Computed values

Task: estimate the DFT (PBE) result for V$_\text{P}^{0}$ in cubic aluminum monophosphide (54-atom cell).
Answer: total magnetic moment per cell 0.926 Bohr magnetons and highest spin moment of any atom 0.045 Bohr magnetons

Q: What does DFT (PBEsol) give for a nanosheet of hafnium zirconium tin selenide Hf$_2$ZrSnSe$_8$?
A: The vacuum work function is 5.66 eV.

Task: estimate the DFT (PBEsol) result for the (110) face of In2 N1 P1 in Pmc2$_1$ (6.6 Å film).
Answer: surface formation energy 0.68 J m-2

Q: What does EAM (force field) give for Fe$_5$PtNi$_4$ intermetallic in Pmmm?
A: The lowest zone-centre optic mode frequency (negative when imaginary) is 27.44 cm⁻¹.

Q: What does DFT (PBE) give for O$_\text{N}$ (next to 6 Hf) in hafnium zirconium nitride Hf$_3$Zr$_2$N$_5$ in C2/m (1 in 15) (remark: doubtful)?
A: The ΔE$_{sub}$ is -1.02 eV.

Task: estimate the DFT (PBEsol) result for I$_\text{Te}$ in Cd3 S1 Se1 Te1 in P3m1 (1 in 4).
Answer: ΔE$_{sub}$ 0.14 eV

Q: What does DFT (PBE) give for V$_\text{Zn}^{0}$ (site 2 of 4) in magnesium zinc oxide MgZn$_2$O$_3$ in P3m1 (36-atom cell) (remark: doubtful: the moment doesn't fit the electron count, so bands are partly filled on this k-mesh)?
A: The total magnetic moment per cell is 1.756 Bohr magnetons and the highest spin moment of any atom is 0.346 Bohr magnetons.

Q: What does r2SCAN meta-GGA give for the (010) face of Ge1 Ni1 Pt1 Si1 in P2$_1$/m (3.6 Å film) (remark: doubtful)?
A: The electronic DOS in a window of about ±0.2 eV centered on the Fermi energy is 0.326 states/eV per atom.

Task: estimate the DFT (PBE) result for the (100) face of RuCuAl$_4$ intermetallic in P2$_1$/m (12.4 Å film).
Answer: vacuum work function 4.26 eV

Q: What does DFT (PBE) give for YHfZr$_2$ intermetallic in P3m1?
A: The electronic DOS in a window of about ±0.4 eV centered on the Fermi energy is 1.135 states/eV per atom.

Task: estimate the r²SCAN+D3(BJ)-ATM result for ZrS2 in Pnma.
Answer: electron band mass 0.77 m0

Q: What does RPBE give for O$_\text{N}$ in lithium boronitride (Li$_3$BN$_2$) in I4$_1$/amd (1 in 8)?
A: The highest spin moment of any atom is 0.054 Bohr magnetons.